First-principles data

## Sc3SiTe2 in P-3m1
r2SCAN meta-GGA results
shear modulus: 43 GPa
Young's modulus: 106 GPa